Calculated properties

When Tl4ZrS4 (space group Cc) is calculated with PBE, the formation energy is -0.8 eV per atom.
We ran PBE on cubic antiperovskite manganese antimony nitride and found that its formation energy is -0.1 eV per atom.
When FeCo2Al3 (space group P4/mmm) is calculated with r2SCAN, the formation energy is -0.4 eV per atom.
We ran r2SCAN on Na5Mn6Sb4As2 (space group Cm) and found that its formation energy is -0.5 eV per atom.
We ran r2SCAN on CuGaGeS4 (space group I-4, No. 82) and found that its formation energy is -0.6 eV per atom.
When Cs2CdGeCl6 (space group Fm-3m) is calculated with r2SCAN, the formation energy is -1.6 eV per atom.
When Co2Pt2Zn intermetallic (space group Immm, No. 71) is calculated with PBE, the formation energy is -0.2 eV per atom.
When Mg2Sb2O5 (space group C2/c, No. 15) is calculated with PBE, the formation energy is -1.9 eV per atom.
We ran r2SCAN+rVV10 on disilver sulfide (space group Fd-3m, No. 227) and found that its formation energy is -0.1 eV per atom. As measured, Ag2S (α) has a formation enthalpy of -32.6 kJ/mol, or -0.113 eV/atom (298.15 K).
We ran PBE on cesium iron zinc phosphide (CsFeZnP2) (space group P21/c, No. 14) and found that its formation energy is -0.4 eV per atom.
When Cu3SiSe4 (space group I-42m, No. 121) is calculated with PBE, the formation energy is -0.3 eV per atom.
When Ca(HSO4)2·H2O (space group P2/c, No. 13) is calculated with r2SCAN+rVV10, the formation energy is -1.7 eV per atom.
When ScZr2Cl7 (space group P312) is calculated with r2SCAN+rVV10, the formation energy is -2.2 eV per atom.
We ran r2SCAN on NaLi3Pt2Bi2 (space group R3m) and found that its formation energy is -0.5 eV per atom.
We ran PBE on sodium palladium boride (NaPd2B2) (space group Fddd, No. 70) and found that its formation energy is 0.0 eV per atom.
We ran PBE on sodium lanthanum telluride (NaLaTe2) (space group R-3m, No. 166) and found that its formation energy is -1.4 eV per atom.
We ran r2SCAN+U on potassium uranium oxide (K3U4O12) (space group C2/m, No. 12) and found that its formation energy is -3.1 eV per atom.
When iron zinc carbide (Fe8Zn2C) (space group Cmmm, No. 65) is calculated with r2SCAN, the formation energy is 0.1 eV per atom.
We ran r2SCAN on scandium nickel boride (Sc2Ni6B) (space group Fm-3m, No. 225) and found that its formation energy is -0.5 eV per atom.
We ran r2SCAN on Ta2V2Fe3 (space group P6/mmm) and found that its formation energy is -0.1 eV per atom.
We ran r2SCAN on PdPb2Bi intermetallic (space group Cmce, No. 64) (without spin polarization) and found that its formation energy is -0.1 eV per atom.
When bismuth orthoborate (space group P213, No. 198) is calculated with HSE06, the formation energy is -1.8 eV per atom.
When lithium strontium niobium oxide (Li2SrNb2O7) (space group I4/mmm, No. 139) is calculated with r2SCAN, the formation energy is -2.9 eV per atom.
We ran r2SCAN+rVV10 on KAu3Po2 (space group P-3m1, No. 164) and found that its formation energy is -0.2 eV per atom.
We ran PBE on CsGa3 intermetallic (space group I-4m2, No. 119) and found that its formation energy is -0.2 eV per atom.
When BaAg4TeSe2 (space group R-3m, No. 166) is calculated with r2SCAN+rVV10, the formation energy is -0.6 eV per atom.
When MoHg2P2S2 (space group P3m1, No. 156) is calculated with r2SCAN+rVV10, the formation energy is -0.4 eV per atom.
When potassium zirconium tin sulfide (K2ZrSnS4) (space group P2/c, No. 13) is calculated with r2SCAN+rVV10, the formation energy is -1.4 eV per atom.
We ran r2SCAN+D4 on antimony trichloride difluoride (space group P63/mmc, No. 194) and found that its formation energy is -1.5 eV per atom.
We ran r2SCAN+U on manganous chloride (space group Pnnm, No. 58) and found that its formation energy is -1.6 eV per atom. As measured, MnCl2 (trigonal, R-3m) has a formation enthalpy of -481 kJ/mol (298 K).
We ran r2SCAN+rVV10 on CdCN2 (space group R3m) and found that its formation energy is 0.0 eV per atom.
We ran PBE on Rb5Au3O2 (space group Pbam) and found that its formation energy is -0.7 eV per atom.